Simulation summary

rock-salt BaSe [Fm-3m], at 6 GPa by WC -> electron effective mass m* 0.36 m_e
zinc-blende SiGe by DFT (LDA) -> electron effective mass m* 0.26 m_e
TiSiC2 [P3m1, No. 156] by revPBE (remark: doubtful) -> electron effective mass m* 0.30 m_e
T2-MgAl2C2 [P-3m1, No. 164] by DFT (PBEsol) -> electron effective mass m* 0.36 m_e
β-carborundum by revPBE+D3 -> electron effective mass m* 0.30 m_e [measured: electron mass 0.31 m_e (zincblende)]
Al2GaN3 [Immm, No. 71] by DFT (r2SCAN) -> electron effective mass m* 0.39 m_e
fluorite calcium difluoride, at 8 GPa by DFT (PBEsol) -> electron effective mass m* 0.55 m_e
rutile tin(IV) oxide, +3% biaxial strain in the (001) plane, other dimensions held by mBJ -> electron effective mass m* 0.27 m_e [measured: unstrained SnO2 (P42/mnm): electron mass 0.3 m_e (density-of-states)]
LiMgAs [F-43m, No. 216] by PBEsol+D3 -> electron effective mass m* 0.28 m_e
zinc-blende ZnS, +1.5% biaxial strain in the (001) plane by DFT (PBEsol) -> electron effective mass m* 0.17 m_e [measured: unstrained ZnS (zincblende, F-43m): electron mass 0.34 m_e (average mass at zone centre)]
Sc3AlN4 [I4/mmm, No. 139], +0.5% biaxial strain in the (001) plane by DFT (PBE) -> electron effective mass m* 0.23 m_e
rock-salt CaO [Fm-3m], +2.4% biaxial strain in the (001) plane by DFT (r2SCAN) -> electron effective mass m* 0.58 m_e [measured: unstrained CaO (phase not stated): electron mass 0.68 m_e (700 to 800 K, polaron, Hall mobility)]
HfSiC2 [R3m] by DFT (LDA) (remark: doubtful) -> electron effective mass m* 0.65 m_e
zinc-blende GaP [F-43m] by DFT (PBEsol) -> electron effective mass m* 0.32 m_e [measured: electron mass 0.25 m_e (n-type, cyclotron mass, B along [100], pulsed-field cyclotron resonance)]
quartz (silicon(IV) oxide) [P3_221, No. 154] by DFT (LDA) -> electron effective mass m* 0.49 m_e [measured: SiO2 (amorphous): electron mass 0.5 m_e (film, tunnelling effective mass, thermally grown thin oxide, Fowler-Nordheim tunnelling)]
B3 beryllium telluride by PW91 -> electron effective mass m* 0.36 m_e
In4P3As [I-42m] by DFT (PBEsol) -> electron effective mass m* 0.03 m_e
cubic perovskite CsCdF3 [Pm-3m], +1% biaxial strain in the (001) plane by DFT (PBEsol) -> electron effective mass m* 0.40 m_e
ScInN2 [P-4m2, No. 115], +1% biaxial strain in the (001) plane by DFT (PBE) -> electron effective mass m* 0.26 m_e
wurtzite aluminium nitride [P6_3mc, No. 186] by DFT (LDA) -> electron effective mass m* 0.31 m_e
ScAgSe2 [P-3m1, No. 164], +1.5% biaxial strain in the (0001) plane by DFT (LDA) -> electron effective mass m* 0.49 m_e
rubidium silicofluoride [Fm-3m, No. 225], on the lattice of K2SiF6 by DFT (PBEsol) -> electron effective mass m* 0.51 m_e
B1 strontium monoxide by GLLB-SC -> electron effective mass m* 0.58 m_e [measured: electron mass 0.77 m_e (polaron, Hall mobility)]
Mg2TiSnO6 [R3, No. 146] by DFT (PBE) -> electron effective mass m* 0.80 m_e
Zn3S2Se [I-4m2] by PBEsol+D3 -> electron effective mass m* 0.16 m_e
griceite (lithium fluoride), +0.5% biaxial strain in the (111) plane by PBEsol+D3(BJ) -> electron effective mass m* 0.88 m_e
B1 barium monosulfide by DFT (PBEsol) -> electron effective mass m* 0.41 m_e
rhombohedral germanium(II) telluride, -0.8% biaxial strain in the (0001) plane by DFT (PBEsol) -> electron effective mass m* 0.09 m_e
NaCl-type lithium iodide, -0.75% biaxial strain in the (001) plane by DFT (PBE) (remark: doubtful: the result may owe much to the strain of another method's geometry) -> electron effective mass m* 0.56 m_e
antifluorite dirubidium telluride [Fm-3m, No. 225] by DFT (PBEsol) -> electron effective mass m* 0.29 m_e
AlBN2 [P3m1, No. 156], -2.25% uniaxial strain along [1-100] by PBE+D4 (remark: doubtful) -> electron effective mass m* 0.47 m_e
GaAlP2 [P-4m2, No. 115], +1% biaxial strain in the (001) plane by DFT (r2SCAN) -> electron effective mass m* 0.30 m_e